{"compound": "trigonal Ba₉N₂Sb₃", "space_group": "#164", "system": "121Sb Mössbauer effect", "method": "r2SCAN+rVV10", "average isomer shift relative to InSb [mm/s]": 1.21}
{"compound": "hexagonal BaIn₅", "space_group": "#191", "method": "r2SCAN meta-GGA", "n(Ba 5p) per atom summed over filled states": 5.9, "barycentre of the filled part of the Ba 5p band referenced to the Fermi energy [eV]": -13.95, "n(In 5s) per atom summed over filled states": 1.3, "barycentre of the filled part of the In 5s band referenced to the Fermi energy [eV]": -4.96, "n(In 5p) per atom summed over filled states": 2.0, "barycentre of the filled part of the In 5p band referenced to the Fermi energy [eV]": -2.85}
{"compound": "Ba2Ce3Se8", "space_group": "C2/m", "method": "r2SCAN+rVV10 shifted to the HSE06 gap", "long-wavelength refractive index": 2.55, "optical permittivity ε_opt": 6.49, "refractive index at a wavelength of 589 nm": 3.35, "optical anisotropy Δn in the long-wavelength limit": 0.183, "birefringence (λ = 589 nm)": 0.537, "photon energy at which the direct absorption coefficient reaches 1 μm⁻¹ [eV]": 1.97}
{"compound": "tetragonal Ga₂Pt₄ScZn", "space_group": "#123", "method": "r2SCAN meta-GGA", "imaginary dielectric function ε2 (interband only) at 3 eV": 13, "imaginary dielectric function ε2 (interband only) at 5 eV": 8.6}
{"compound": "hexagonal AlNi₆Zn₂", "space_group": "#189", "method": "r2SCAN meta-GGA", "L*": 82, "CIE a*": -1, "color parameter b*": 6, "chroma C*": 6}
{"compound": "CaAl2F8", "space_group": "C2/c", "method": "r2SCAN meta-GGA", "formation energy [eV/atom]": -3.90}
{"compound": "monoclinic As₂Ba₂Mg₂O", "space_group": "#12", "method": "r2SCAN meta-GGA", "second-order elastic constant C44 [GPa]": 31.2, "second-order elastic constant C55 [GPa]": 37.9, "second-order elastic constant C66 [GPa]": 33.8, "second-order elastic constant C15 [GPa]": -0.5, "second-order elastic constant C25 [GPa]": 10.7, "second-order elastic constant C35 [GPa]": 0.4}
{"compound": "monoclinic Cs₂O₆PuRb₃", "space_group": "#12", "method": "r2SCAN+U", "net magnetization [μB per atom]": 0.08}
{"compound": "monoclinic CuH₄La", "space_group": "#11", "method": "r2SCAN meta-GGA", "Cu–H nearest-neighbor distance [Å]": 1.69, "La–H nearest-neighbor distance [Å]": 2.44}
{"compound": "monoclinic Cl₅MnNp", "space_group": "#15", "method": "r2SCAN+U+rVV10", "manganese site moment [μB]": 4.35, "neptunium site moment [μB]": -3.67}
{"compound": "cubic InLa₁₂Ni₆", "space_group": "#204", "method": "r2SCAN meta-GGA", "bare Drude plasma energy [eV]": 2.17, "lowest plasmon energy [eV]": 10.82, "plasmonic quality factor −ε1/ε2 at 633 nm": 0.37, "solar energy absorption of an opaque layer [%]": 37, "T_lum (film thickness 10 nm) [%]": 27, "interband ε2 averaged over 800–2500 nm": 50}
{"compound": "Li2MnZr6Cl15", "space_group": "I4/mmm", "method": "r2SCAN meta-GGA", "mean Li Bader volume [Å^3]": 3.8, "mean Mn Bader volume [Å^3]": 20.3, "mean Zr Bader volume [Å^3]": 13.9, "mean Cl Bader volume [Å^3]": 29.9}